Computed values

compound; system; method; remark; out-of-plane polar cation-anion offset in cation plane 1 [Å]; out-of-plane polar cation-anion offset in cation plane 2 [Å]; out-of-plane polar cation-anion offset in cation plane 3 [Å]; out-of-plane polar cation-anion offset in cation plane 4 [Å]; out-of-plane polar cation-anion offset in cation plane 5 [Å]; out-of-plane polar cation-anion offset in cation plane 6 [Å]
shorted capacitor of wurtzite Al0.67Sc0.33N (0001) on Mo(110) and under Ti-ended TiN(111); 8 cation planes thick, ordered alloy with zigzag chains of the rarer cation, bcc Mo and rock-salt TiN strained to fit the film, abrupt single-domain model, polarized toward the top interface, planes counted from the interface that the polarization points away from; r2SCAN+rVV10; "not checked against measurements; the top electrode is strained by up to 5.6%"; 0.55; 0.52; 0.53; 0.53; 0.53; 0.53